DFT results

According to HSE06 ΔSCF on r²SCAN+rVV10 geometries, a surface Ti atom (bonded to 6 O; 1.5 Å below the adsorbate-free surface's top heavy atom) beside reacted SiH2I2 (split into H2ISi (on O) and I (on Ti)) on hydroxyl-covered anatase TiO2(001) with a terminal OH density of 4.7 × 10¹⁴ cm⁻² (surface coverage 0.78 nm⁻²) (remark: its lab check passed, but had no case like this; the real surface's full reconstruction is left out; its calibration, in a metal, may not carry over; other products may be lower; less sure, as electrons probably drifted into a level that the hole pulls down; less sure for a transition metal in a compound) has a core-level Ti 2p3/2 binding energy (from the vacuum level of the adsorbate-free surface, calibrated to one measured line) of 463.11 eV.